First-principles data

compound  space group  system  functional  remark  result
PtTeSe2S2  P1  -  HSEsol  doubtful  computed band gap 0.39 eV
Ti4Ni2P3  Amm2  -  optPBE-vdW  doubtful: it includes the strain energy of another functional's geometry  formation energy -1.03 eV/atom
TiFePt2  I4/mmm  -  GGA-PBEsol  -  computed band gap 0.00 eV
Sr2Au4ZnSi3  P-4m2  point defect Si_Au^0 (site 1 of 3), 30-atom cell, from the pure elements  N12  doubtful: it includes the strain energy of another functional's geometry  formation energy 0.52 eV
BaLa8Ir4  P-1  -  HISS  -  density of states within about 0.4 eV of the Fermi level 0.707 states/eV per atom
Mg4ZnSTe2Se2  P1  -  r²SCAN  -  volume 27.3 Å³/atom
NbRuRhPt  Pmmm  point defect Va_Rh^0, 32-atom cell  HSE06  -  density of states within about 0.4 eV of the Fermi level 0.415 states/eV per atom
InRhBr6  C2  free-standing 2D crystal, 1 layer  r2SCAN+rVV10  -  hole mass (harmonic mean over directions) 5.827 m_e
TiCr2  Fd-3m  Ag substituting for Ti, 12.5% Ag  r²SCAN  -  lattice constant a 6.810 Å; mean distance from the doped site to its 16 nearest neighbours 2.874 Å; change in volume per atom 0.102 %
Sc2CoAl4Ge2(100) surface  I4/mmm  8.0 Å film  PET-OMat-S (machine-learned potential)  -  surface energy 1.30 J/m2
half-Heusler NbCoGe  -  point defect Co_i^0, 48-atom cell, from the pure elements  r²SCAN  -  formation energy 1.52 eV
Cs2GeSe4  P-1  point defect Va_Cs^0 (site 2 of 2), 28-atom cell  r2SCAN+D3(BJ)  -  computed widest gap near the Fermi level 2.095 eV; computed gap between filled and empty levels 0.000 eV
Na4AgI5(11-20) surface  R-3m  4.5 Å film  GGA-PBEsol  -  electron affinity 2.53 eV
Ta2WO6  P42/mnm  -  HSE06  doubtful  computed band gap 0.26 eV
Cu2HgPbS3Se  Cm  -  MACE-MPA-0 (machine-learned potential)  -  volume 23.6 Å³/atom
Cs2TaClBr5  I4mm  point defect S_Cl, 1 in 4  HSE06  doubtful: it includes the strain energy of another functional's geometry  substitution energy 0.04 eV
Sb2S2Te  R3m  -  rVV10  -  elastic constant C33 46.26 GPa; elastic constant C44 21.95 GPa; Poisson's ratio (Hill average) 0.266
Ir5In3  Cmmm  point defect Zn_In (next to 2 In and 10 Ir), 8.33% Zn  HSE06  -  density of states within about 0.4 eV of the Fermi level 0.500 states/eV per atom
Cs5AgBr4(110) surface  I4/mmm  7.2 Å film  HSE06  -  computed smallest direct gap 2.551 eV
Mg2GeO4(010) surface  Pbam  9.0 Å film  HSE06  -  surface energy 1.33 J/m2
6H-ZnS  -  B substituting for Zn (site 2 of 3), 1 in 18  N12  doubtful  net spin moment of the cell 0.202 μB; largest spin moment on one atom 0.019 μB
Au3Ag2In4(11-20) surface  P3m1  9.0 Å film  r²SCAN  -  mean distance to the nearest neighbour 2.764 Å; distance between the film's outermost nuclei 7.379 Å; shortest distance between two atoms 2.721 Å
SrPt2Zn4(100) surface  P4_2/mnm  11.5 Å film  GGA-PBEsol  -  work function 4.10 eV
Y8ZnAs3Te4  R-3m  point defect Al_As, 1 in 6  GGA-PBEsol  -  density of states within about 0.4 eV of the Fermi level 0.462 states/eV per atom
Ti4CrPd3(110) surface  P4/mmm  6.2 Å film  GGA-PBEsol  -  mean distance to the nearest neighbour 2.596 Å; distance between the film's outermost nuclei 4.319 Å; shortest distance between two atoms 2.520 Å
CaSb2  Fddd  Bi substituting for Sb (next to 4 Ca and 8 Sb), 1 in 16  HSE06  doubtful: the cells may differ in a second way, such as a distortion that only some of them made, so their differences needn't come from the stated change  density of states within about 0.4 eV of the Fermi level 0.243 states/eV per atom
fergusonite GdTaO4(110) surface  C2/c  14.4 Å film  HSEsol  -  largest spin moment on one atom 6.938 μB
BaPt4Si4  -  (100) thin film, about 13 Å thick (on the ordered crystal's own axes)  HSE06  -  computed band gap 0.00 eV
Hf3ZrTi4Mn4Ru4  P-43m  -  GGA-PBEsol  -  density 10.19 g/cm³; mean distance to the nearest neighbour 2.669 Å; lattice constant a 6.171 Å; mean distance from Zr to its 8 nearest neighbours 2.676 Å; mean distance from Hf to its 8 nearest neighbours 2.671 Å
PtPd8(001) surface  I4/mmm  3.9 Å film  BEEF-vdW  doubtful: it includes the strain energy of another functional's geometry  surface energy 1.51 J/m2
La6In2NO  Fm-3m  point defect Va_O^0, 40-atom cell  OFR2  -  density of states within about 0.4 eV of the Fermi level 0.673 states/eV per atom
MoCoGe(001) surface  Pnma  3.5 Å film  r²SCAN  doubtful  density of states within about 0.2 eV of the Fermi level 0.678 states/eV per atom